Computed values

When the H3PO4-induced splitting of the Si–N bond in a water-solvated silicon nitride cluster (Si(NH2)3-NH2) (1 further explicit water, etchant at 1 mol/L, associative path) is calculated with LC-ωPBE-D3(BJ)/SMD//B3LYP-D4 (remark: this method missed its lab check), the ΔGRC relative to isolated reactants (T = 25 °C) is -33.2 kJ/mol, the Gibbs free energy of the first transition state (Si-O bond formation and H transfer) relative to the separated reactants at 25 °C is -10.2 kJ/mol, the ΔG of the adduct intermediate with respect to the separate reactants at 25 °C is -100.2 kJ/mol, the ΔG‡(TS2) with respect to the separated reactants for Si–N bond scission at 25 °C is -54.6 kJ/mol and the relative Gibbs energy of the post-reaction complex (25 °C, separated reactants as zero) is -138.8 kJ/mol.

When the oxidation of the Si-Si bond in the SiH3-SiH3 cluster (a model for silicon) by the HO2⁻ anion in aqueous medium (no further explicit waters, etchant at 1 mol/L, multistep oxidation) is calculated with ωB97M-V/SMD//B3LYP-D4 (remark: this method missed its lab check; with so few waters the separated reactants lie too high, so the etchant seems too reactive), the ΔGRC relative to isolated reactants (T = 25 °C) is 22.8 kJ/mol, the relative Gibbs energy of TS1 (Si-O formation, 25 °C, separated reactants taken as zero) is 30.2 kJ/mol, the Gibbs energy at 25 °C of intermediate 1 (bond not yet cleaved) with respect to the infinitely separated reactants is -8.6 kJ/mol, the G(TS2) − G(separated reactants), Si–O forming, Si–O breaking, 25 °C is 20.2 kJ/mol, the Gibbs free energy of the second intermediate (adduct) relative to the separated reactants at 25 °C is -9.1 kJ/mol and the Gibbs energy of the third transition state relative to the separated reactants (Si-O forms, Si-Si breaks and O-O breaks, 25 °C) is 17.2 kJ/mol.

When OH⁻ attack on a Ti(OH)3-OTi(OH)3 cluster representing TiO2 with Ti–O bond rupture in aqueous medium (no further explicit waters, etchant at 1 mol/L, hydrolysis) is calculated with ωB97M-V/C-PCM//B3LYP-D4 (remark: this method missed its lab check; includes the metal's uptake of water; the metal may hold too few waters; with so few waters the separated reactants lie too high, so the etchant seems too reactive; forms with a further bridge, which can be much lower, were left out), the ΔGRC relative to isolated reactants (T = 25 °C) is -124.1 kJ/mol, the Gibbs energy of the activated complex for titanium–oxygen bond rupture minus that of the isolated reactants at 25 °C is -93.3 kJ/mol and the relative Gibbs energy of the post-reaction complex (25 °C, separated reactants as zero) is -97.2 kJ/mol.

When the aqueous oxidation of the Si-H bond of Si(SiH3)2(OH)-H (a cluster model of silicon) by H2O2 with HF (3 further explicit waters, etchant at 1 mol/L, its parts already together, multistep oxidation) is calculated with DLPNO-CCSD(T)/CBS//B3LYP-D4 plus ωB97M-V/SMD solvation (remark: this method missed its lab check), the ΔGRC relative to isolated reactants (T = 25 °C) is 21.8 kJ/mol, the ΔG of the adduct intermediate with respect to the separate reactants at 25 °C is 77.8 kJ/mol, the ΔG of TS2 relative to the separated reactants (H–O formation, Si–H and O–O cleavage, 3 H transfers, 25 °C) is 113.2 kJ/mol and the relative Gibbs energy of the post-reaction complex (25 °C, separated reactants as zero) is -430.0 kJ/mol.

When silicon native-oxide cluster Si(OSiH3)(SiH3)2-H: Si-H cleavage by aqueous OH⁻ with N(CH3)4⁺ (3 further explicit waters, etchant at 1 mol/L, its parts already together, associative path) is calculated with ωB97M-V/SMD//B3LYP-D4 (remark: this method missed its lab check), the ΔGRC relative to isolated reactants (T = 25 °C) is 26.6 kJ/mol, the Gibbs free energy of the first transition state (Si-O bond formation and H transfer) relative to the separated reactants at 25 °C is 26.7 kJ/mol, the ΔG for forming the first intermediate, an adduct, from the separate reactants at 25 °C is -1.5 kJ/mol, the Gibbs free energy of the second intermediate (bond cleaved, new group on the central atom) relative to the separated reactants at 25 °C is 18.1 kJ/mol and the relative Gibbs energy of the post-reaction complex (25 °C, separated reactants as zero) is -91.2 kJ/mol.

We ran ωB97M-V/C-PCM//B3LYP-D4 on Si–N bond cleavage in the silicon nitride cluster model Si(NH2)(OH)2-NHSiH3 by HF with HCl in aqueous solution (3 further explicit waters, etchant at 1 mol/L, its parts already together, associative path) (remark: this method missed its lab check) and found that its ΔGRC relative to isolated reactants (T = 25 °C) is -36.4 kJ/mol, its Gibbs free energy of the first transition state (Si-F bond formation and H transfer) relative to the separated reactants at 25 °C is -18.8 kJ/mol, its ΔG for forming the first intermediate, an adduct, from the separate reactants at 25 °C is -51.5 kJ/mol, its Gibbs free energy of the second intermediate (adduct) relative to the separated reactants at 25 °C is -92.6 kJ/mol and its relative Gibbs energy of the post-reaction complex (25 °C, separated reactants as zero) is -120.9 kJ/mol.

When Zn–Se bond cleavage in Zn(OH)(H2O)2-SeH (a cluster model of ZnSe) by HF in aqueous solution (3 further explicit waters, etchant at 1 mol/L, a path on which the metal first binds the new group) is calculated with ωB97M-V/SMD//B3LYP-D4 (remark: this method missed its lab check; includes the metal's uptake of water; the metal may hold too few waters), the ΔGRC relative to isolated reactants (T = 25 °C) is -33.4 kJ/mol, the relative Gibbs energy of TS1 (Zn-F formation, 25 °C, separated reactants taken as zero) is -14.7 kJ/mol, the Gibbs free energy of the intermediate (bond intact, new non-water ligand on the metal) relative to the separated reactants at 25 °C is -40.8 kJ/mol, the ΔG‡(TS2) with respect to the separated reactants for Zn–Se bond scission at 25 °C is 18.2 kJ/mol and the relative Gibbs energy of the post-reaction complex (25 °C, separated reactants as zero) is -3.6 kJ/mol.

We ran ωB97M-V/SMD//B3LYP-D4 on the wet-etch step in which HF(aq) cleaves the Ga-O bond of Ga(OH)2(H2O)-OZn(OH)(H2O)2 (a cluster standing in for IGZO, ITO or another oxide of In, Ga, Zn or Sn) (3 further explicit waters, etchant at 1 mol/L, a path on which the metal first binds the new group) (remark: this method missed its lab check; includes the metal's uptake of water; the metal may hold too few waters; forms with a further bridge, which can be much lower, were left out) and found that its ΔGRC relative to isolated reactants (T = 25 °C) is -40.0 kJ/mol, its relative Gibbs energy of TS1 (Ga-F formation, 25 °C, separated reactants taken as zero) is -15.0 kJ/mol, its Gibbs free energy of the intermediate (bond intact, new non-water ligand on the metal) relative to the separated reactants at 25 °C is -34.0 kJ/mol and its ΔG‡(TS2) with respect to the separated reactants for Ga–O bond scission at 25 °C is -3.9 kJ/mol.

When the aqueous cleavage of the Si-O bond of Si(CH2Cl)(CH3)2-OSiH3 (a cluster model of a silylated oxide or low-k film) by H3PO4 (3 further explicit waters, etchant at 1 mol/L, direct path with no adduct) is calculated with ωB97M-V/C-PCM//B3LYP-D4 (remark: this method missed its lab check), the ΔGRC relative to isolated reactants (T = 25 °C) is 33.4 kJ/mol, the Gibbs energy at 25 °C of the activated complex (forming Si···O, breaking Si···O, transfer of 3 H) minus that of the isolated reactants is 107.4 kJ/mol and the relative Gibbs energy of the post-reaction complex (25 °C, separated reactants as zero) is 19.1 kJ/mol.

We ran ωB97M-V/SMD//B3LYP-D4 on the Nb–N bond-breaking reaction of NbO(OH)2-NHNbO(OH)2 (a cluster representing an oxidized niobium nitride surface) with F⁻ in water (3 further explicit waters, etchant at 1 mol/L, a path on which the metal first binds the new group) (remark: this method missed its lab check; includes the metal's uptake of water; the metal may hold too few waters; forms with a further bridge, which can be much lower, were left out) and found that its ΔGRC relative to isolated reactants (T = 25 °C) is -73.2 kJ/mol, its relative Gibbs energy of TS1 (Nb-F formation, 25 °C, separated reactants taken as zero) is -57.7 kJ/mol, its ΔG‡(TS2) with respect to the separated reactants for Nb–N bond scission at 25 °C is -72.1 kJ/mol and its relative Gibbs energy of the post-reaction complex (25 °C, separated reactants as zero) is -145.5 kJ/mol.

We ran PBE0-D3(BJ)/SMD//B3LYP-D4 on wet-etch acid hydrolysis of the Si-O bond of Si(CF3)(OH)2-OSiH3 by H3O⁺ in water (cluster model of a low-κ film or silane monolayer) (3 further explicit waters, etchant at 1 mol/L, associative path) (remark: this method missed its lab check; probably too high, as the hydronium must stay beside the bond) and found that its ΔGRC relative to isolated reactants (T = 25 °C) is 29.8 kJ/mol, its relative Gibbs energy of TS1 (Si-O formation, 25 °C, separated reactants taken as zero) is 60.5 kJ/mol, its ΔG for forming the first intermediate, an adduct, from the separate reactants at 25 °C is 55.5 kJ/mol, its relative free energy of the second transition structure (H transfer) at 25 °C, with the sum of the isolated reactants set to zero is 76.9 kJ/mol, its Gibbs free energy of the second intermediate (adduct) relative to the separated reactants at 25 °C is 80.6 kJ/mol and its Gibbs energy ΔG at 25 °C of transition state 3 (silicon–oxygen bond cleavage accompanied by hydrogen transfer) referenced to infinitely separated reactants is 85.8 kJ/mol.

We ran LC-ωPBE-D3(BJ)/SMD//B3LYP-D4 on hydrolysis of the Si–O bond in the SiO2 cluster model Si(OH)2F-OSiH3 by H2O in aqueous solution (1 further explicit water, in pure water, associative path) (remark: this method missed its lab check) and found that its ΔGRC relative to isolated reactants (T = 25 °C) is 10.5 kJ/mol, its relative Gibbs energy of TS1 (Si-O formation, 25 °C, separated reactants taken as zero) is 43.1 kJ/mol, its ΔG for forming the first intermediate, an adduct, from the separate reactants at 25 °C is 38.3 kJ/mol, its ΔG(TS2, 2 H transfers) vs. separated reactants at 25 °C is 80.1 kJ/mol and its relative Gibbs energy of the post-reaction complex (25 °C, separated reactants as zero) is 28.4 kJ/mol.

When the aqueous cleavage of the Si-Si bond of SiF-Si at a corner of a ten-atom cage cut from silicon and capped with H, as on a (111) face (a cluster model of silicon) by water (helped by NH3) (3 further explicit waters, etchant at 1 mol/L, associative path) is calculated with r²SCAN-D4/SMD//B3LYP-D4 (remark: this method missed its lab check), the ΔGRC relative to isolated reactants (T = 25 °C) is 30.2 kJ/mol, the Gibbs free energy of the first transition state (Si-O bond formation and H transfer) relative to the separated reactants at 25 °C is 39.6 kJ/mol, the ΔG for forming the first intermediate, an adduct, from the separate reactants at 25 °C is 16.1 kJ/mol, the Gibbs free energy of the second intermediate (bond cleaved, new group on the central atom) relative to the separated reactants at 25 °C is 30.9 kJ/mol, the free energy of the third activated complex (H transfer) relative to the sum of the individual reactant free energies at 25 °C is 38.4 kJ/mol and the relative Gibbs energy of the post-reaction complex (25 °C, separated reactants as zero) is -62.1 kJ/mol.

We ran LC-ωPBE-D3(BJ)/SMD//B3LYP-D4 on W–O bond cleavage in WO2(OH)-OWO2OH (a cluster model of WO3) by NH3 in aqueous solution (3 further explicit waters, etchant at 1 mol/L, a path on which the metal first binds the new group) (remark: this method missed its lab check; includes the metal's uptake of water; the metal may hold too few waters; forms with a further bridge, which can be much lower, were left out) and found that its ΔGRC relative to isolated reactants (T = 25 °C) is -73.1 kJ/mol, its relative Gibbs energy of TS1 (W-N formation, 25 °C, separated reactants taken as zero) is -14.6 kJ/mol, its Gibbs free energy of the intermediate (bond intact, new non-water ligand on the metal) relative to the separated reactants at 25 °C is -60.3 kJ/mol and its ΔG‡(TS2) with respect to the separated reactants for W–O bond scission at 25 °C is -22.1 kJ/mol.

We ran ωB97M-V/C-PCM//B3LYP-D4 on H3O⁺-assisted cleavage of the Si-H bond of SiF3-H by HF in aqueous solution (3 further explicit waters, etchant at 1 mol/L, its parts already together, associative path) (remark: this method missed its lab check) and found that its ΔGRC relative to isolated reactants (T = 25 °C) is 35.6 kJ/mol, its Gibbs energy of the first transition state relative to the separated reactants (Si-F forms, Si-O forms and H transfer, 25 °C) is 84.3 kJ/mol, its ΔG of the adduct intermediate with respect to the separate reactants at 25 °C is 76.4 kJ/mol, its Gibbs free energy ΔG at 25 °C of the second transition state, in which the Si–H bond breaks and hydrogen is transferred, referenced to infinitely separated reactants is 94.0 kJ/mol and its relative Gibbs energy of the post-reaction complex (25 °C, separated reactants as zero) is -41.8 kJ/mol.

We ran LC-ωPBE-D3(BJ)/SMD//B3LYP-D4 on SiH2(GeH3)-H + H2O2 + F⁻ in water, oxidation at the Si-H bond (cluster model of SiGe) (3 further explicit waters, etchant at 1 mol/L, its parts already together, multistep oxidation) (remark: this method missed its lab check) and found that its ΔGRC relative to isolated reactants (T = 25 °C) is 23.2 kJ/mol, its ΔG‡(TS1) relative to separated reactants (Si–O formation + 2 H transfers, 25 °C) is 78.7 kJ/mol, its ΔG of the adduct intermediate with respect to the separate reactants at 25 °C is 81.2 kJ/mol, its TS2 free energy relative to the sum of the isolated reactants (H-O forms as Si-H and O-O break with H transfer, T = 25 °C) is 152.5 kJ/mol and its relative Gibbs energy of the post-reaction complex (25 °C, separated reactants as zero) is -395.3 kJ/mol.

We ran ωB97M-V/SMD//B3LYP-D4 on the aqueous cleavage of the Si-O bond of Si(C(CH3)3)(CH3)2-OSiH3 (a cluster model of a silylated oxide or low-k film) by H3PO4 (3 further explicit waters, etchant at 1 mol/L, direct path with no adduct) (remark: this method missed its lab check) and found that its ΔGRC relative to isolated reactants (T = 25 °C) is 26.0 kJ/mol, its Gibbs energy at 25 °C of the activated complex (forming Si···O, breaking Si···O, transfer of 3 H) minus that of the isolated reactants is 127.9 kJ/mol and its relative Gibbs energy of the post-reaction complex (25 °C, separated reactants as zero) is 14.4 kJ/mol.

We ran ωB97M-V/C-PCM//B3LYP-D4 on the aqueous cleavage of the Si-O bond of SiH2(GeH3)-OH (a cluster model of SiGe) by F⁻ (3 further explicit waters, etchant at 1 mol/L, associative path) (remark: this method missed its lab check) and found that its ΔGRC relative to isolated reactants (T = 25 °C) is 20.2 kJ/mol and its ΔG of the adduct intermediate with respect to the separate reactants at 25 °C is 22.6 kJ/mol.

We ran PBE0-D3(BJ)/SMD//B3LYP-D4 on the aqueous oxidation of the Si-H bond of Si(OSiH3)(SiH3)2-H (a cluster model of silicon's native oxide) by H2SO5 (3 further explicit waters, etchant at 1 mol/L, its parts already together, one-step oxidation) (remark: this method missed its lab check) and found that its ΔGRC relative to isolated reactants (T = 25 °C) is 27.4 kJ/mol, its ΔGTS relative to separated reactants, Si-O formation, H-O formation, Si-H scission, O-O scission and H transfer, 25 °C is 120.9 kJ/mol and its relative Gibbs energy of the post-reaction complex (25 °C, separated reactants as zero) is -421.3 kJ/mol.

We ran LC-ωPBE-D3(BJ)/SMD//B3LYP-D4 on the aqueous oxidation of the Si-H bond of SiH(NH2)2-H (a cluster model of hydrogen-rich nitride or polysilazane) by peracetic acid (3 further explicit waters, etchant at 1 mol/L, multistep oxidation) (remark: this method missed its lab check) and found that its ΔGRC relative to isolated reactants (T = 25 °C) is 25.0 kJ/mol, its ΔG of the adduct intermediate with respect to the separate reactants at 25 °C is -23.0 kJ/mol, its G(TS2) − G(separated reactants) at 25 °C (TS2: H–O formation, Si–H and O–O cleavage) is 52.8 kJ/mol and its relative Gibbs energy of the post-reaction complex (25 °C, separated reactants as zero) is -512.4 kJ/mol.

We ran PBE0-D3(BJ)/SMD//B3LYP-D4 on OH⁻ attack on a Si(GeH3)(OH)2-GeH3 cluster representing SiGe with Si–Ge bond rupture in aqueous medium (4 further explicit waters, etchant at 1 mol/L, associative path) (remark: this method missed its lab check) and found that its ΔGRC relative to isolated reactants (T = 25 °C) is -23.7 kJ/mol, its relative Gibbs energy of TS1 (Si-O formation, 25 °C, separated reactants taken as zero) is 38.5 kJ/mol, its ΔG for forming the first intermediate, an adduct, from the separate reactants at 25 °C is 7.8 kJ/mol, its Gibbs free energy of the second intermediate (bond cleaved, new group on the central atom) relative to the separated reactants at 25 °C is -36.5 kJ/mol, its free energy of the third activated complex (H transfer) relative to the sum of the individual reactant free energies at 25 °C is -28.2 kJ/mol and its relative Gibbs energy of the post-reaction complex (25 °C, separated reactants as zero) is -95.4 kJ/mol.

When the Hf-N bond-breaking reaction in wet etching of an oxidized hafnium nitride surface (modeled as the cluster HfF3-NH2) by aqueous OH⁻ (3 further explicit waters, etchant at 1 mol/L, hydrolysis) is calculated with PBE0-D3(BJ)/SMD//B3LYP-D4 (remark: this method missed its lab check; includes the metal's uptake of water; the metal may hold too few waters), the ΔGRC relative to isolated reactants (T = 25 °C) is -183.3 kJ/mol, the Gibbs energy of the activated complex for hafnium–nitrogen bond rupture minus that of the isolated reactants at 25 °C is -128.4 kJ/mol and the relative Gibbs energy of the post-reaction complex (25 °C, separated reactants as zero) is -175.6 kJ/mol.

When the aqueous cleavage of the Si-N bond of Si(NH2)3-NHSiH3 (a cluster model of silicon nitride) by H3PO4 with H3O⁺ (3 further explicit waters, etchant at 1 mol/L, its parts already together, associative path) is calculated with r²SCAN-D4/SMD//B3LYP-D4 (remark: this method missed its lab check), the ΔGRC relative to isolated reactants (T = 25 °C) is -41.6 kJ/mol, the relative Gibbs energy of TS1 (Si-O formation, 25 °C, separated reactants taken as zero) is -22.1 kJ/mol, the relative free energy of the second transition structure (H transfer) at 25 °C, with the sum of the isolated reactants set to zero is -93.2 kJ/mol and the G_rel of the 3rd TS (Si-O bond-forming step, T = 25 °C, zero at separated reactants) is -74.1 kJ/mol.

When hydrolysis of the In–O bond in the In2O3 cluster model In(OH)2(H2O)-OIn(OH)2(H2O) by H2O in aqueous solution (3 further explicit waters, in pure water, hydrolysis) is calculated with LC-ωPBE-D3(BJ)/SMD//B3LYP-D4 (remark: this method missed its lab check; includes the metal's uptake of water; the metal may hold too few waters; forms with a further bridge, which can be much lower, were left out), the ΔGRC relative to isolated reactants (T = 25 °C) is -44.6 kJ/mol, the Gibbs energy of the activated complex for indium–oxygen bond rupture minus that of the isolated reactants at 25 °C is -15.5 kJ/mol and the relative Gibbs energy of the post-reaction complex (25 °C, separated reactants as zero) is -23.1 kJ/mol.

We ran ωB97M-V/SMD//B3LYP-D4 on the reaction in water of the H2PO4⁻ anion with the silicon nitride model compound Si(NHSiH3)(NH2)2-NHSiH3 to break the Si–N bond (3 further explicit waters, etchant at 1 mol/L, associative path) (remark: this method missed its lab check) and found that its ΔGRC relative to isolated reactants (T = 25 °C) is 11.2 kJ/mol, its relative Gibbs energy of TS1 (Si-O formation, 25 °C, separated reactants taken as zero) is 32.6 kJ/mol, its ΔG for forming the first intermediate, an adduct, from the separate reactants at 25 °C is -21.2 kJ/mol, its relative free energy of the second transition structure (H transfer) at 25 °C, with the sum of the isolated reactants set to zero is 0.6 kJ/mol, its Gibbs free energy of the second intermediate (adduct) relative to the separated reactants at 25 °C is -0.8 kJ/mol and its ΔG(INT3, adduct) vs. separated reactants at 25 °C is -0.2 kJ/mol.

When the H3PO4-induced splitting of the Si–N bond in a water-solvated silicon nitride cluster (SiF3-NHSiF3) (3 further explicit waters, etchant at 1 mol/L, associative path) is calculated with LC-ωPBE-D3(BJ)/SMD//B3LYP-D4 (remark: this method missed its lab check), the ΔGRC relative to isolated reactants (T = 25 °C) is 26.2 kJ/mol, the ΔG‡(TS1) relative to separated reactants (Si–O formation + 2 H transfers, 25 °C) is 30.9 kJ/mol, the ΔG for forming the first intermediate, an adduct, from the separate reactants at 25 °C is -20.2 kJ/mol, the free energy of the second transition state (formation of the Si–O bond) relative to the isolated reactants at 25 °C is 17.0 kJ/mol, the Gibbs free energy of the second intermediate (adduct) relative to the separated reactants at 25 °C is 5.9 kJ/mol and the free energy of the third activated complex (H transfer) relative to the sum of the individual reactant free energies at 25 °C is 20.8 kJ/mol.

We ran ωB97M-V/SMD//B3LYP-D4 on the Hf-N bond-breaking reaction in wet etching of an oxidized hafnium nitride surface (modeled as the cluster HfF3-NHHf(OH)3) by aqueous OH⁻ (3 further explicit waters, etchant at 1 mol/L, hydrolysis) (remark: this method missed its lab check; includes the metal's uptake of water; the metal may hold too few waters; forms with a further bridge, which can be much lower, were left out) and found that its ΔGRC relative to isolated reactants (T = 25 °C) is -260.6 kJ/mol, its Gibbs energy of the activated complex for hafnium–nitrogen bond rupture minus that of the isolated reactants at 25 °C is -175.4 kJ/mol and its relative Gibbs energy of the post-reaction complex (25 °C, separated reactants as zero) is -271.7 kJ/mol.

We ran ωB97M-V/SMD//B3LYP-D4 on the aqueous Si(SiH3)3–Cl + H2O reaction (Si–Cl cleavage, cluster model of Si following a halogen etch) (4 further explicit waters, in pure water, associative path) (remark: this method missed its lab check) and found that its ΔGRC relative to isolated reactants (T = 25 °C) is 24.4 kJ/mol, its relative Gibbs energy of TS1 (Si-O formation, 25 °C, separated reactants taken as zero) is 27.8 kJ/mol, its ΔG of the adduct intermediate with respect to the separate reactants at 25 °C is 21.5 kJ/mol, its Gibbs energy of the Si–Cl cleavage/H-transfer transition state TS2 at 25 °C relative to the reactants at infinite separation is 22.3 kJ/mol and its relative Gibbs energy of the post-reaction complex (25 °C, separated reactants as zero) is 10.4 kJ/mol.

We ran LC-ωPBE-D3(BJ)/SMD//B3LYP-D4 on the wet-etch step in which aqueous OH⁻ breaks the Si-H bond of the silicon model cluster Si(SiH3)3-H (2 further explicit waters, etchant at 1 mol/L, associative path) (remark: this method missed its lab check) and found that its ΔGRC relative to isolated reactants (T = 25 °C) is 31.1 kJ/mol, its relative Gibbs energy of TS1 (Si-O formation, 25 °C, separated reactants taken as zero) is 45.9 kJ/mol, its ΔG for forming the first intermediate, an adduct, from the separate reactants at 25 °C is 31.6 kJ/mol, its ΔG‡(TS2) with respect to the separated reactants for Si–H bond scission at 25 °C is 71.7 kJ/mol, its Gibbs free energy of the second intermediate (bond cleaved, new group on the central atom) relative to the separated reactants at 25 °C is 56.9 kJ/mol and its relative Gibbs energy of the post-reaction complex (25 °C, separated reactants as zero) is -44.3 kJ/mol.

When the breaking of the Sn-O bond in a cluster model of SnO, Sn(OH)-OSnOH, by HF with H3O⁺ participation in the aqueous phase (3 further explicit waters, etchant at 1 mol/L, its parts already together, a path on which the metal first binds the new group) is calculated with LC-ωPBE-D3(BJ)/SMD//B3LYP-D4 (remark: this method missed its lab check; includes the metal's uptake of water; the metal may hold too few waters; forms with a further bridge, which can be much lower, were left out), the ΔGRC relative to isolated reactants (T = 25 °C) is -132.4 kJ/mol, the relative Gibbs energy of TS1 (Sn-F formation, 25 °C, separated reactants taken as zero) is -115.1 kJ/mol, the Gibbs free energy of the intermediate (bond intact, new non-water ligand on the metal) relative to the separated reactants at 25 °C is -160.4 kJ/mol and the relative Gibbs energy of the post-reaction complex (25 °C, separated reactants as zero) is -141.0 kJ/mol.

When Si-O bond rupture in the Si(CF3)(OH)2-OSiH3 model cluster by water in aqueous solution, representing a low-k film or a silane monolayer (3 further explicit waters, in pure water, associative path) is calculated with r²SCAN-D4/SMD//B3LYP-D4 (remark: this method missed its lab check), the ΔGRC relative to isolated reactants (T = 25 °C) is -2.8 kJ/mol, the relative Gibbs energy of TS1 (Si-O formation, 25 °C, separated reactants taken as zero) is 22.3 kJ/mol, the ΔG for forming the first intermediate, an adduct, from the separate reactants at 25 °C is 16.3 kJ/mol, the Gibbs free energy of the second intermediate (adduct) relative to the separated reactants at 25 °C is 29.9 kJ/mol, the ΔG(INT3, adduct) vs. separated reactants at 25 °C is 32.7 kJ/mol and the ΔG_TS4 relative to the sum of the isolated reactants (Si-O scission, T = 25 °C) is 38.8 kJ/mol.

We ran PBE0-D3(BJ)/SMD//B3LYP-D4 on the reaction of the F⁻ anion with the silicon nitride model compound SiF3-N(SiH3)2 to break the Si–N bond under aqueous conditions (4 further explicit waters, etchant at 1 mol/L, associative path) (remark: this method missed its lab check) and found that its ΔGRC relative to isolated reactants (T = 25 °C) is 35.9 kJ/mol, its ΔG for forming the first intermediate, an adduct, from the separate reactants at 25 °C is -26.2 kJ/mol, its free energy of the second transition state (formation of the Si–O bond) relative to the isolated reactants at 25 °C is 0.8 kJ/mol, its Gibbs free energy of the second intermediate (adduct) relative to the separated reactants at 25 °C is -11.1 kJ/mol, its relative free energy of TS3 (3 H transfers, 25 °C, isolated reactants = 0) is 23.6 kJ/mol and its ΔG(INT3, adduct) vs. separated reactants at 25 °C is -25.6 kJ/mol.